Computed values

According to PBEsol+D3(BJ), CN₄Rb₄Si (C2/m, no. 12) (remark: doubtful: it includes the strain energy of another functional's geometry) has a formation enthalpy of -0.49 eV atom⁻¹.
At the DFT-r2SCAN level, the Y-Ni-Ga compound YNi₂Ga₄ (I4/mmm, no. 139) shows a formation enthalpy of -0.34 eV atom⁻¹.
According to rVV10, Se₄Te₂W₃ (P3̄m1, no. 164) has a formation enthalpy of -0.06 eV atom⁻¹.
According to r2SCAN+rVV10, CNV₂ (Amm2, no. 38) has a formation enthalpy of -0.67 eV atom⁻¹.
According to DFT (LDA), TiVC (Pmn21) has a formation enthalpy of -0.61 eV atom⁻¹.
According to DFT-PBEsol, In4LaY (F-43m) has a formation enthalpy of -0.47 eV atom⁻¹.
According to DFT-HSE06, the Y-Pd-Ga compound YPd₅Ga (P4/mmm, no. 123) has a formation enthalpy of -0.91 eV atom⁻¹.
At the DFT-HSE06 level, Ta2ZrSi3C6 (P3m1) shows a formation enthalpy of 0.00 eV atom⁻¹.
At the r2SCAN+rVV10 level, CuGe2As3 (Cc) (remark: doubtful: it includes the strain energy of another functional's geometry) shows a formation enthalpy of -0.06 eV atom⁻¹.
At the DFT-PBEsol level, ruthenium nickel gallium silicide (RuNiGaSi) (Pmmm, no. 47) shows a formation enthalpy of -0.43 eV atom⁻¹.
According to DFT-PBEsol, SrVP2O8 (C2/m) has a formation enthalpy of -2.58 eV atom⁻¹.
According to RPA@r2SCAN, the Nb-Rh compound Nb₃Rh (P4/mmm, no. 123) has a formation enthalpy of -0.24 eV atom⁻¹.